Calculated properties

According to r²SCAN on r²SCAN+rVV10 geometries, a surface Y atom (bonded to 5 O, and to Cl of the adsorbate; 1.5 Å below the adsorbate-free surface's top heavy atom; one of 3 alike) beside the adsorbed product of the step O-H* + TiCl4 → O-TiCl3* + HCl on hydroxylated bixbyite Y2O3(111), with 3.1 bridging OH per nm² (coverage 0.52 per nm²) (remark: the product may have lower forms) has a Q_Bader of Y (ground state) of 2.21 e, an Y Bader charge (core-hole state, incl. hole charge) of 2.51 e and a full span of initial-state Y 3d5/2 XPS shifts within the set of like atoms (highest − lowest) of 0.12 eV.

According to r2SCAN, an extra Y atom in amorphous W64B20N16 (relaxed from the largest voids, mean over sites) (remark: a learned potential made the glass) has a QTAIM charge of Y at the equilibrium position of 1.76 e, a Bader volume of Y at rest of 12.8 Å³, a magnetic moment on Y at its relaxed site of 0 μB and a nearest-neighbor distance of Y in the relaxed structure of 2.23 angstrom.

At the r2SCAN level, the yttrium–fluorine complex (Y_{Hf}–F_{i}) in baddeleyite-type HfO2 (charge -2, atom: Y with 7 O at 2.19 to 2.42 Å and 1 F at 2.43 Å, part of the defect) shows a QTAIM atomic charge of Y in the ground state of 2.24 e.

According to r2SCAN, Y migration by the vacancy mechanism in AuAl2 [Fm-3m] (on Al's site, paired with a vacancy of Al) has a Bader charge on Y at the saddle point of 1.74 e, a local magnetic moment on Y in the transition state of 0 μB, a saddle-point relaxation volume of 14.4 Å³, a nearest yttrium-gold distance at the transition state of 2.73 angstrom and a nearest yttrium-aluminum distance at the transition state of 3.15 angstrom.